Calculations on CdHgS2 (P-4m2) (at 4 GPa) with optB88-vdW (remark: without LO-TO splitting) yield a highest zone-center phonon of 302 cm⁻¹. With DFT-HSE06, we obtain for Ba2RuH6 (Fm-3m, #225) a lowest optical phonon at the zone centre (negative if imaginary) of 100.5 cm⁻¹. With DFT-PBEsol, we obtain for Ba4BiSbO8 (Cmmm, #65) an electron effective mass of 0.48 electron masses. With HISS, we obtain for LuSi (Cmcm, #63) (at the lattice parameters of HfSi) (remark: without LO-TO splitting) a highest zone-center phonon of 451 cm⁻¹.